Calculated properties

SrTaNO2 (Pmc2_1), +1% strain applied along the [010] axis by WC => directionally averaged hole effective mass (harmonic mean) 0.704 m_0
YScIn2N4 (yttrium scandium indium nitride) (I-4m2) by DFT-PBEsol (remark: doubtful) => directionally averaged hole effective mass (harmonic mean) 0.798 m_0
Ag3InP2O8 (C2/m), +1.5% biaxial strain in the (001) plane by DFT-PBEsol (remark: doubtful) => directionally averaged hole effective mass (harmonic mean) 4.507 m_0
Li2BeSiTe4 (P1), biaxially strained by +3% in the (001) plane by DFT-HSE06 (remark: doubtful) => directionally averaged hole effective mass (harmonic mean) 0.619 m_0
HBr phase III (Cmc21) by DFT-r2SCAN => directionally averaged hole effective mass (harmonic mean) 1.202 m_0
CIN (R3m), pressurized to 2 GPa by r²SCAN+D3(BJ) => directionally averaged hole effective mass (harmonic mean) 2.588 m_0
K2Ti4O9 (potassium titanium oxide) (C2/m), pressurized to 4 GPa by DFT-PBEsol => directionally averaged hole effective mass (harmonic mean) 4.943 m_0
BaSr3O3 (Imm2), +1% biaxial strain in the (001) plane, other dimensions held by PBEsol+D3(BJ) (remark: doubtful: the gap is so narrow that the bands may be inverted) => directionally averaged hole effective mass (harmonic mean) 0.540 m_0
Pb3Y2MoO9 (P-3m1) by revTPSS => directionally averaged hole effective mass (harmonic mean) 1.781 m_0
CdIn2S4 (R-3m) by r²SCAN+D3(BJ) => directionally averaged hole effective mass (harmonic mean) 0.853 m_0 [expt.: CdIn2S4 (Fd-3m): hole mass = 0.3 m_e]
RbLi2AsCl6 (R-3) by mBEEF (remark: doubtful) => directionally averaged hole effective mass (harmonic mean) 5.226 m_0
NaSbO3 (Cmcm), -1% strain applied along the [010] axis by DFT-r2SCAN => directionally averaged hole effective mass (harmonic mean) 1.407 m_0, elastic strain energy 1.136 meV per atom, uniaxial stress (tension positive) -3.019 GPa
SeS (P1), +3% biaxial strain in the (001) plane by rev-vdW-DF2 (remark: doubtful: it relaxed to a cell whose proportions differ from the given one's by over 8%) => directionally averaged hole effective mass (harmonic mean) 0.462 m_0, elastic strain energy 2.362 meV per atom, mean in-plane normal stress in the tension-positive convention 0.563 GPa
C12H10P2Te2 (P1) by r²SCAN+D3(BJ)-ATM+SOC => directionally averaged hole effective mass (harmonic mean) 0.979 m_0
SrAg2C2O6 (P-3) by rev-vdW-DF2 (remark: doubtful) => directionally averaged hole effective mass (harmonic mean) 2.507 m_0
Hf2SnGeO8 (Cmmm) by vdW-DF => directionally averaged hole effective mass (harmonic mean) 1.897 m_0
dolomite-type MgCdC2O6 by DFT-r2SCAN (remark: doubtful) => directionally averaged hole effective mass (harmonic mean) 2.738 m_0
CsScS2 (cesium scandium sulfide) (P6_3/mmc) by r²SCAN+D3(BJ)+SOC => directionally averaged hole effective mass (harmonic mean) 0.670 m_0
Ba6MoWO12 (barium molybdenum tungsten oxide) (R-3), biaxially strained by +2% in the (10-10) plane by DFT-r2SCAN (remark: doubtful) => directionally averaged hole effective mass (harmonic mean) 4.186 m_0
8H-ZnS (P6_3mc), biaxially strained by +1.2% in the (11-20) plane by N12 => directionally averaged hole effective mass (harmonic mean) 0.499 m_0 [expt.: unstrained ZnS (phase not stated): hole mass = 0.58 m_e]
Ba4Si2N4Br2ICl (P1) by DFT (LDA) (remark: doubtful) => directionally averaged hole effective mass (harmonic mean) 4.103 m_0
NaSbV4O12 (P-1), +3% biaxial strain in the (001) plane, other dimensions held by DFT-PBEsol (remark: doubtful) => directionally averaged hole effective mass (harmonic mean) 4.944 m_0
SrPb2Te3 (strontium lead telluride) (P-3m1), cell parameters taken from SrSn2Te3 by DFT-r2SCAN => directionally averaged hole effective mass (harmonic mean) 0.232 m_0, GH 25.70 GPa, VRH Young's modulus 65.33 GPa, C11 79.72 GPa, C12 23.62 GPa
Cs-Au compound CsAu (Pm-3m), pressurized to 8 GPa by rSCAN => directionally averaged hole effective mass (harmonic mean) 0.065 m_0
Ti3Pt3Ge2Si (Imm2), +0.8% biaxial strain in the (001) plane by DFT-r2SCAN => directionally averaged hole effective mass (harmonic mean) 0.665 m_0, elastic strain energy 1.340 meV per atom, mean in-plane normal stress in the tension-positive convention 1.646 GPa
GaAl3B2N6 (P3m1), at 5 GPa by DFT-PBEsol => directionally averaged hole effective mass (harmonic mean) 0.843 m_0
BeAg2F4 (beryllium silver fluoride) (I-42m) by OFR2 (remark: doubtful) => directionally averaged hole effective mass (harmonic mean) 2.274 m_0
CuAgAl2S3Te (Cm) by vdW-DF (remark: doubtful) => directionally averaged hole effective mass (harmonic mean) 0.618 m_0
CsNa2AgO2 (I4/mmm) by DFT-r2SCAN (remark: doubtful) => directionally averaged hole effective mass (harmonic mean) 2.172 m_0
PbZrO3 (P4mm) by DFT-PBEsol => directionally averaged hole effective mass (harmonic mean) 0.564 m_0
CO2 phase I by r²SCAN+D3(BJ) (remark: doubtful) => directionally averaged hole effective mass (harmonic mean) 4.487 m_0
SnPtS4 (tin platinum sulfide) (Imma) by SG4 => directionally averaged hole effective mass (harmonic mean) 0.643 m_0